Calculated properties

Crystal & System & Functional & Remark & Result \\
\hline
amorphous gallium-zinc oxide (1:2 Ga:Zn) & Ga atom (bonded to 4 O at 1.80 to 1.91 Å), non-defective cell, melt-quench realization 1 & DFT-r2SCAN & such values missed their lab check; a learned potential made the glass & quadrupole coupling C_Q of ⁷¹Ga 17.9 MHz; field-gradient asymmetry η 0.51 \\
amorphous InGaZnO4 of low density (4.75 g/cm³) & Ga atom (bonded to 4 O; 3.83 Å from the defect) at interstitial H (charge -1; as a hydroxyl; nearest metals Ga at 2.4 Å, In at 2.5 Å, Zn at 2.7 Å, In at 2.9 Å and In at 3.0 Å) & HSE06 on r2SCAN geometries & such values missed their lab check; a learned potential made the glass; metals trap two of the electrons, and in HSE06 such forms are almost never as stable as charge +1; the sign means little, as η is near 1 & quadrupole coupling C_Q of ⁷¹Ga 13.3 MHz \\
amorphous indium-gallium oxide (1:5 In:Ga) & Ga atom (bonded to 4 O; to 5 O without the defect; 2.48 Å from the defect) at an O vacancy (charge +2; the missing O was bonded to 4 Ga; nearest metals Ga at 2.2 Å, Ga at 2.2 Å, Ga at 2.5 Å, Ga at 2.7 Å and Ga at 3.5 Å) & LAK on r2SCAN geometries & such values missed their lab check; a learned potential made the glass & quadrupole coupling C_Q of ⁷¹Ga 31.4 MHz \\
a-Ga$_{2}$O$_{3}$ & Ga atom (bonded to 5 O; to 6 O without the defect; 2.65 Å from the defect) at interstitial H (charge -1; as a hydroxyl; nearest metals Ga at 2.4 Å, Ga at 2.5 Å, Ga at 2.5 Å, Ga at 2.6 Å and Ga at 2.7 Å) & DFT-r2SCAN & such values missed their lab check; a learned potential made the glass; metals trap two of the electrons, and in HSE06 such forms are almost never as stable as charge +1; includes a lasting rearrangement of the glass & quadrupole coupling C_Q of ⁷¹Ga 19.6 MHz; field-gradient asymmetry η 0.80 \\
amorphous In-Ga-Zn-O (In:Ga:Zn = 3:1:1) & Ga atom (bonded to 4 O; 3.11 Å from the defect) at an O vacancy (charge +2; the missing O was bonded to 2 In and 2 Zn; nearest metals Zn at 2.2 Å, Zn at 2.7 Å, In at 2.9 Å, Ga at 3.1 Å and Ga at 3.1 Å) & HSE06 on r2SCAN geometries & such values missed their lab check; a learned potential made the glass; the sign means little, as η is near 1 & quadrupole coupling C_Q of ⁷¹Ga 16.3 MHz \\
amorphous In-Ga-Zn-O (In:Ga:Zn = 1:4:1) & Ga atom (bonded to 4 O and 1 H; to 5 O without the defect; 1.97 Å from the defect) at an O vacancy holding one H (charge +1; as H on metal; the missing O was bonded to 3 Ga; nearest metals Ga at 1.8 Å, Ga at 2.0 Å, Ga at 2.2 Å, Ga at 3.1 Å and Zn at 3.1 Å) & HSE06 on r2SCAN geometries & such values missed their lab check; a learned potential made the glass & quadrupole coupling C_Q of ⁷¹Ga 20.5 MHz \\
amorphous In-Ga oxide (In:Ga = 1:1) & Ga atom (bonded to 4 O at 1.84 to 1.89 Å), defect-free, quenched sample 2 & HSE06 on r2SCAN geometries & such values missed their lab check; a learned potential made the glass & quadrupole coupling C_Q of ⁷¹Ga 10.9 MHz \\
amorphous Ga-Zn oxide (Ga:Zn = 5:1) & Ga atom (bonded to 4 O at 1.80 to 1.98 Å), defect-free, quenched sample 2 & HSE06 on r2SCAN geometries & such values missed their lab check; a learned potential made the glass; the sign means little, as η is near 1 & quadrupole coupling C_Q of ⁷¹Ga 25.4 MHz \\
amorphous gallium-zinc oxide (2:1 Ga:Zn) & Ga atom (bonded to 4 O; 2.36 Å from the defect) at interstitial H (charge +1; as a hydroxyl; nearest metals Zn at 2.3 Å, Ga at 2.4 Å, Zn at 2.6 Å, Zn at 2.8 Å and Ga at 3.1 Å) & LAK on r2SCAN geometries & such values missed their lab check; a learned potential made the glass & quadrupole coupling C_Q of ⁷¹Ga 17.0 MHz \\
amorphous indium-gallium oxide (3:1 In:Ga) & Ga atom (bonded to 4 O at 1.86 to 1.97 Å), non-defective cell, melt-quench realization 2 & r2SCAN with semicore states & such values missed their lab check; a learned potential made the glass; the sign means little, as η is near 1 & quadrupole coupling C_Q of ⁷¹Ga 32.9 MHz \\
amorphous In-Ga oxide (In:Ga = 2:1) & Ga atom (bonded to 4 O; 2.28 Å from the defect) at interstitial H (charge -1; as H on metal; nearest metals In at 1.8 Å, In at 2.2 Å, Ga at 2.3 Å, In at 2.6 Å and Ga at 3.5 Å) & LAK on r2SCAN geometries & such values missed their lab check; a learned potential made the glass; usually not the lowest form at this charge & quadrupole coupling C_Q of ⁷¹Ga 33.9 MHz \\
amorphous In-Ga-Zn oxide (In:Ga:Zn = 1:1:2) & Ga atom (bonded to 4 O at 1.82 to 1.95 Å), defect-free, quenched sample 1 & DFT-r2SCAN & such values missed their lab check; a learned potential made the glass & quadrupole coupling C_Q of ⁷¹Ga -21.1 MHz; field-gradient asymmetry η 0.71 \\
amorphous In-Ga-Zn oxide (In:Ga:Zn = 4:1:1) & Ga atom (bonded to 4 O at 1.79 to 1.92 Å), defect-free, quenched sample 2 & DFT-r2SCAN & such values missed their lab check; a learned potential made the glass & quadrupole coupling C_Q of ⁷¹Ga 18.6 MHz; field-gradient asymmetry η 0.59 \\
amorphous indium-gallium oxide (1:2 In:Ga) & Ga atom (bonded to 4 O; 3.84 Å from the defect) at an O vacancy holding one H (charge -1; as H on metal; the missing O was bonded to 4 In; nearest metals In at 2.0 Å, In at 2.1 Å, In at 2.2 Å, In at 2.8 Å and Ga at 3.3 Å) & HSE06 on r2SCAN geometries & such values missed their lab check; a learned potential made the glass; metals trap two of the electrons, and in HSE06 such forms are almost never as stable as charge +1 & quadrupole coupling C_Q of ⁷¹Ga 18.7 MHz \\
amorphous In-Ga-Zn-O (In:Ga:Zn = 3:1:2) & Ga atom (bonded to 4 O; 3.51 Å from the defect) at an O vacancy holding one H (charge +1; as H on metal; the missing O was bonded to 1 In and 3 Zn; nearest metals Zn at 2.0 Å, In at 2.1 Å, Zn at 2.4 Å, Zn at 2.5 Å and Zn at 3.4 Å) & DFT-r2SCAN & such values missed their lab check; a learned potential made the glass & quadrupole coupling C_Q of ⁷¹Ga 13.9 MHz; field-gradient asymmetry η 0.58 \\
amorphous In-Ga-Zn-O (In:Ga:Zn = 2:3:1) & Ga atom (bonded to 4 O; 3.59 Å from the defect) at interstitial H (charge -1; as H on metal; nearest metals Ga at 1.6 Å, In at 2.2 Å, Ga at 3.0 Å, Zn at 3.0 Å and Ga at 3.3 Å) & LAK on r2SCAN geometries & such values missed their lab check; a learned potential made the glass; usually not the lowest form at this charge; includes a lasting rearrangement of the glass & quadrupole coupling C_Q of ⁷¹Ga -7.6 MHz \\
amorphous In-Ga-Zn-O (In:Ga:Zn = 5:1:6) & Ga atom (bonded to 5 O at 1.86 to 2.14 Å), non-defective cell, melt-quench realization 2 & r2SCAN with semicore states & such values missed their lab check; a learned potential made the glass & quadrupole coupling C_Q of ⁷¹Ga -24.9 MHz \\
amorphous In-Ga-Zn-O (In:Ga:Zn = 1:3:2) & Ga atom (bonded to 4 O at 1.84 to 1.86 Å), non-defective cell, melt-quench realization 2 & r2SCAN with semicore states & such values missed their lab check; a learned potential made the glass & quadrupole coupling C_Q of ⁷¹Ga 14.7 MHz \\
amorphous In-Ga-Zn oxide (In:Ga:Zn = 2:1:1) & Ga atom (neighbours O at 1.84, 1.85 and 1.91 Å; H at 1.62 Å; nearest metal Zn at 2.69 Å; 1.62 Å from the defect) at an O vacancy holding one H (charge +1; as H on metal; the missing O was bonded to 2 Ga and 1 Zn; nearest metals Ga at 1.8 Å, Zn at 1.9 Å, Ga at 2.6 Å, Ga at 2.7 Å and Ga at 3.7 Å) & DFT-r2SCAN & such values missed their lab check; a learned potential made the glass & quadrupole coupling C_Q of ⁷¹Ga 21.0 MHz; field-gradient asymmetry η 0.81 \\